Computed values

the aqueous cleavage of the V-O bond of VO(OH)2-OVO(OH)2 (a cluster model of V2O5) by F⁻ (3 further explicit waters, etchant at 1 mol/L, a path on which the metal first binds the new group) was studied in LC-ωPBE-D3(BJ)/SMD//B3LYP-D4 (remark: this method missed its lab check; the metal has fewer neighbors than in many solids, so may react far more easily than its film; the metal may hold too few waters; ωB97M-V's barriers on metals are below measured ones; forms with a further bridge, which can be much lower, were left out), where its Gibbs free energy of activation ΔG‡ at 25 °C for the greatest climb from the reactants or any previously reached minimum equals 37.2 kJ mol⁻¹ and its log₁₀(k_TST/s⁻¹) per bond (25 °C, [etchant] = 1 M) equals 6.3.